First-principles data

## Mn2CaP2 (P-3m1)
r2SCAN results
heat of formation: -0.99 eV/atom

## CuLiS (P4/nmm)
HSE06 results
theoretical smallest direct gap: 3.17 eV

## Cu3RuLi3 (P-3)
r2SCAN results
atomic volume: 14.8 Å3/atom

## PdCu2Cl4 (P4/mcc)
r2SCAN+rVV10 results
heat of formation: -0.64 eV/atom

## SeOBr2 (seleninyl bromide) (P-1)
PBE+D3 results
atomic volume: 29.5 Å3/atom

## Zn2RaRbSb4 (P4mm)
r2SCAN+rVV10 results
atomic volume: 31.8 Å3/atom

## Co3Ta2Si (R-3m)
r2SCAN results
theoretical electronic band gap: 0.00 eV

## Ta2TiB4 (Immm)
r2SCAN results
shear modulus of elasticity: 238 GPa
elastic modulus (E): 560 GPa

## PaSbTe (P4/nmm)
r2SCAN+rVV10 results
bulk modulus B: 70 GPa

## Pb2GaOsO6 (C2/m)
r2SCAN results
atomic volume: 12.2 Å3/atom

## NpNa2F6 (Immm)
r2SCAN results
theoretical smallest direct gap: 1.57 eV

## Hg4GdLi4 (I4/mmm)
r2SCAN results
theoretical electronic band gap: 0.00 eV

## FeNaGe (P4/nmm)
r2SCAN results
atomic volume: 19.3 Å3/atom

## In4IrCa (Pmma)
r2SCAN results
bulk modulus B: 73 GPa

## MnC6S (Amm2)
r2SCAN+rVV10 results
magnetization M: 0.00 μB per atom

## MoLiF4 (P21/c)
r2SCAN+U results
atomic volume: 12.0 Å3/atom